[DD-PBE0 on HSE06 geometries] 2H-aluminium nitride, Hf-Mg pair (Hf_Al–Mg_Al), charge -1, spin 1/2, about Cs symmetry, nucleus: Al with 4 N at 1.87 to 1.91 Å, 3.25 Å from the atom with the most spin: quadrupole coupling eQVzz/h of ²⁷Al = 3.30 MHz, net spin on the atom (in its Voronoi cell) = 0.011 electrons
[DFT-HSE06] α-aluminum(III) oxide, Ni substitutional on Al, charge -2, spin 1/2, about C1 symmetry, nucleus: Al with 6 O at 1.81 to 2.07 Å, 2.76 Å from the atom with the most spin (remark: the sign means little, as η is near 1): quadrupole coupling eQVzz/h of ²⁷Al = 2.90 MHz, field-gradient asymmetry η = 0.99